InGaZnO$_{4}$ (amorphous, quench rate = 270 K/ps), H atom (of a hydroxyl; nearest O at 0.972 and 2.50 Å; its O has In at 2.15 Å (which has 5 O), In at 2.19 Å (6 O)) at interstitial H (charge +1; as a hydroxyl; nearest metals Zn at 2.6 Å, In at 2.6 Å, In at 2.7 Å, Ga at 3.4 Å and Ga at 3.4 Å)
functional: LAK on r²SCAN geometries
remark: such values missed their lab check, which had only other elements; a learned potential made the glass
C_Q (e²qQ/h) of ²H: 0.286 MHz
quadrupolar asymmetry parameter η$_{Q}$: 0.02